Simulation summary

- alpha-LiAlO2 (space group #166), uniaxial [0001] strain of +1%: GGA-PBEsol strain averaged over the two transverse directions -0.059 %
- monoclinic CoPtIr2Si4 (space group #6): TPSS density of states within about 0.2 eV of the Fermi energy 0.247 states/eV per atom
- trigonal ordered TiS1.5Se0.5 (space group #156), +1.5% biaxial strain parallel to (0001): rev-vdW-DF2 E_strained − E_unstrained 3.512 meV/atom, ⟨σ∥⟩ (tension positive) 2.127 GPa
- tetragonal ScInAl2As4 (space group #139): SevenNet-0 (machine-learned potential) formation energy from the elements -0.4 eV per atom
- monoclinic TaPtS4 (space group #10): LAK density of states within about 0.2 eV of the Fermi energy 0.564 states/eV per atom
- PdNiGe2 (space group Pmn21): GGA-PBEsol maximum first-shell bond length around germanium 2.887 Å
- rhombohedral ordered Ga0.2Al0.8As (space group #160): r2SCANh computed VBM–CBM gap 2.2 eV
- orthorhombic MgGeN2 (space group #33), +1% biaxial strain parallel to (001): vdW-DF-cx electron effective mass m* 0.24 m_0
- tetragonal ordered PbZr0.5Ti0.5O3 (space group #107), -1.6% biaxial strain parallel to (001): LDA hole effective mass (harmonic mean over directions) 0.482 m_0
- orthorhombic CoNi3Si4 (space group #26): GGA-PBE density of states within about 0.4 eV of the Fermi energy 0.310 states/eV per atom
- monoclinic ordered PbS0.5Se0.5 (space group #12): PET-MAD-S 1.6 (machine-learned potential) mean atomic volume 28 Å³ per atom
- rhombohedral ordered Zn0.5Cd0.5SiO3 (space group #146), pressurized to 10 GPa: GGA-PBEsol computed VBM–CBM gap 3.5 eV